DFT results

DFT-r2SCAN predicts that Ti-site Pt in amorphous TiSi (mean of the per-site values) (remark: not checked against measurements; a learned potential made the glass) has a site-substitution energy against elemental bulk Pt and Ti of 0.16 eV.
BEEF-vdW on rescaled rev-vdW-DF2 geometries predicts that the Br_Ru defect 2.1 Å beneath the Al/Ru-terminated (110) surface of RuAl (remark: the same calculation in rev-vdW-DF2 missed its lab check on pure metals) has a substitution energy of Br for Ru (Br referenced to gas-phase HBr minus ½ H$_2$, Ru to solid Ru) of 3.46 eV and a ΔE$_{seg}$ (this site minus the equivalent site at 4.2 Å depth) of -0.33 eV.
rev-vdW-DF2 gives the H_Si defect 4.2 Å beneath the Si-terminated MnP-type RhSi(011) surface (b shortest, a intermediate, c longest axis, H at the side of the vacancy, vacancy formation counted) (remark: this method missed its lab check on pure metals) a substitution energy of H for Si, H from gaseous ½ H$_2$, Si returned to solid Si of 2.58 eV.
rev-vdW-DF2 predicts that Rh in place of one W atom 5.1 Å below the Si-terminated tetragonal WSi2(112) surface (remark: this method missed its lab check on pure metals) has a formation energy of substitutional Rh on the W site (referenced to the elemental solids) of 0.06 eV.
RPBE on r2SCAN geometries predicts that Y on Ru's site in amorphous Ru50Ti50 (mean over sites) (remark: not checked against measurements; a learned potential made the glass) has a site-substitution energy against elemental bulk Y and Ru of 1.53 eV.
BEEF-vdW on rescaled rev-vdW-DF2 geometries predicts that a single substitutional H impurity in the surface plane of Nb(110) (side-of-vacancy site for H, vacancy formation energy included) (remark: the same calculation in rev-vdW-DF2 missed its lab check on pure metals; metastable, as the impurity lies lower away from the site) has a substitution energy of H for Nb, H from gaseous ½ H$_2$, Nb returned to solid Nb of 0.70 eV and a ΔE$_{seg}$ (this site minus the equivalent site at 4.6 Å depth) of -1.54 eV.
BEEF-vdW on rescaled rev-vdW-DF2 geometries predicts that one substitutional hafnium atom on the titanium sublattice 2.8 Å beneath the Si/Ti-terminated (131) facet of TiSi$_2$ in the C54 structure (lattice parameters a < b < c) (remark: the same calculation in rev-vdW-DF2 missed its lab check on pure metals) has a formation energy of substitutional Hf on the Ti site (referenced to the elemental solids) of 0.35 eV and a ΔE$_{seg}$ (this site minus the equivalent site at 4.6 Å depth) of -0.03 eV.
RPBE on rescaled rev-vdW-DF2 geometries gives the Sc_Ti defect 5.1 Å beneath the Si/Ti-terminated (210) surface of TiSi (axes b < c < a) (remark: the same calculation in rev-vdW-DF2 missed its lab check on pure metals) a formation energy of substitutional Sc on the Ti site (referenced to the elemental solids) of 0.25 eV.